r2SCAN-D4//PBE0-D3(BJ) predicts that the gas-phase reaction Cu(acac)(PEt3) → Cu(acac) + PEt3 (acac: acetylacetonato) (remark: this method missed its lab check) has a BDE_298 of 210.4 kJ mol⁻¹.

DFT-r2SCAN gives Co at the symmetric Σ7 [-111] tilt grain boundary on the (321) plane in bcc W (substituting on the most open W site, one solute atom per 0.94 nm²) (remark: this method missed its lab check) a ΔE_seg (bulk W substitutional reference, negative = exothermic segregation) of 0.05 eV.

r2SCAN + spin-orbit coupling + Boltzmann transport with a constant mean free path predicts that LaAlSi2 in P-3m1 (r2SCAN structure) (remark: not checked against measurements) has a Δρ⊥/ρ0 (orbital, averaged over three axes, Bλ = 100 T·nm) of 2.2 %, a Δρ⊥/ρ0 (orbital, averaged over three axes, Bλ = 1000 T·nm) of 76 %, an orbital magnetoresistance with field parallel to current (average of three axes, B times mean free path = 100 T nm) of 1.8 % and an orbital magnetoresistance with field parallel to current (average of three axes, B times mean free path = 1000 T nm) of 31 %.

DFT-HSE06 gives an O vacancy near the interface of amorphous Al2O3 on amorphous SiO2 (1.2 Å into the amorphous Al2O3 from interface 1, at a site bonded to 3 Al) (remark: one site in one model; a nearby site is lower; a lower state of another sort isn't counted; includes a wider rearrangement of the stack; a lower structure may be missing; this method missed its lab check) a trap energy ET − EV for the +2/0 transition, with respect to the a-Al₂O₃ valence band of 3.61 eV, a (+2/0) charge transition level below the CBM of amorphous Al₂O₃ of 1.83 eV, a trap energy ET − EV for the +2/0 transition, with respect to the a-SiO₂ valence band of 4.13 eV and a (+2/0) charge transition level below the CBM of amorphous SiO₂ of 3.34 eV.

harmonic transition-state theory on r2SCAN+rVV10//rev-vdW-DF2 predicts that the reaction CCHCHCCHC* → CCHCHC* + CHC* on Rh(111) precovered with 6.0 O per nm² (1.01 nm² cell) (remark: the same calculation in rev-vdW-DF2 missed its lab check on clean surfaces' barriers; the slab's lower magnetic state isn't used) has a decadic logarithm of the forward rate coefficient in s⁻¹ at 200 °C of -5.3, a decadic logarithm of the forward rate coefficient in s⁻¹ at 300 °C of -2.1, a decadic logarithm of the forward rate coefficient in s⁻¹ at 400 °C of 0.3 and a log10 of the backward rate constant in site⁻¹ s⁻¹ at 300 °C and unit coverages of 1.9.

HISS + transition-state theory with a kT/h prefactor predicts that an O vacancy near the amorphous-Al₂O₃/bixbyite-In₂O₃(001) interface (0.0 Å into the bixbyite In2O3 from interface 1, total charge +1, reaction: H in the O vacancy → the vacancy + H on a nearby anion) (remark: one path at one site in one model; the products have a lower arrangement; not checked against measurements) has a base-10 logarithm of the reverse rate constant (s⁻¹) including zero-point energy at 125 °C of -1.7 and a base-10 logarithm of the reverse rate constant (s⁻¹) including zero-point energy at 400 °C of 4.5.

RPBE at r2SCAN's lattice predicts that the (Ca_Ga–C_O) defect complex in β-gallium sesquioxide in C2/m, monoclinic (charge 0, at a 6-fold site of Ga and a 3-fold site of O, C1 symmetry, local vibrational mode: the only one, mainly a stretch of O-C) (remark: its lab check passed, but had no case like this) has a harmonic wavenumber of 993 cm⁻¹.

r2SCAN on HSE06 geometries gives the (Hᵢ–Ti_Hf) defect complex in monoclinic hafnium(IV) oxide (charge 0, spin 1/2, about C1 symmetry, nucleus: Hf with 7 O at 2.05 to 2.25 Å, 3.4 Å from the atom with the most spin) (remark: hardly checked against measurements for such a metal; the isotropic part lacks core polarization) an A_iso(¹⁷⁷Hf) of 4.67 MHz and a ¹⁷⁷Hf anisotropic hyperfine parameter b (A∥ = a + 2b) of 0.13 MHz.